We ran MS1 on FeCuC5N6O (space group I4mm) (-0.8% biaxial strain in the (110) plane) and found that its net spin moment is 0.07 μB/atom.